DFT results

Formula & Space group & Case & Method & Isotropic average of the electron mobility at room temperature [cm² V⁻¹ s⁻¹] & Average in-plane electron mobility at room temperature (strain plane) [cm² V⁻¹ s⁻¹] & Electron mobility μ$_⊥$ (perpendicular to the strained plane, T = 300 K) [cm² V⁻¹ s⁻¹] \\
\hline
tetragonal MgZnO$_2$ & P4/nmm & (001) in-plane biaxial strain of -2% & PBEsol on HSE06 bands + SOC & 234.9 & 250.6 & 203.7 \\